Computed values

We ran harmonic transition-state theory on r²SCAN+rVV10//rev-vdW-DF2 on MoOCl4(a) → MoOCl3(a) + Cl(a) on the Mo(321) surface with a preadsorbed oxygen density of 10.8 atoms/nm² (lateral cell area: 1.11 nm²) (remark: the same calculation in rev-vdW-DF2 missed its lab check on clean surfaces' barriers; the barrier may be too high, as the path starts above the reactants' lowest state; the layer rearranges into a higher form than its reference, and a lower one may exist; may be too fast, as any rise to the separated fragments isn't counted) and found that its log10 of the reactive sticking probability at 300 °C, assuming no blocking by the layer is 0.0.